DFT results

Formula, Space group, System, Functional, Remark, Surface energy [J/m2], experiment
CoPdNi, I4mm, "(110) facet, film thickness 9.2 Å", DFT (PBE), doubtful: it includes the strain energy of another functional's geometry, 2.1, -
tetragonal SrHfO3, I4/mcm, "(100) surface, 5.8 Å film", r2SCAN meta-GGA, doubtful: it includes the strain energy of another functional's geometry, 1.3, -
cinnabar-type HgTe, -, "(10-10) facet, film thickness 15.1 Å", DFT (PBE), -, 0.1, -
SnPbGe2, R3m, "(11-20) facet, film thickness 6.7 Å", PET-OMAD-S (machine-learned potential), -, 0.6, -
Ge3C, R3m, "(11-20) facet, film thickness 5.5 Å", DFT (PBE), -, 0.6, -
Al3N2As, P3m1, "(11-20) surface, 9.8 Å film", PET-OMAD-S (machine-learned potential), -, 0.4, -
α-quartz SiO2, P3121, "(0001) surface, 16.4 Å film", DFT (PBEsol), -, 2.4, "SiO2 (quartz, P3121): mean surface energy 0.78 J/m² (powder)"
SnO2, P3_221, "(0001) facet, film thickness 6.4 Å", optB88-vdW, doubtful: this method may have relaxed the cell to another structure than the given one, 1.3, -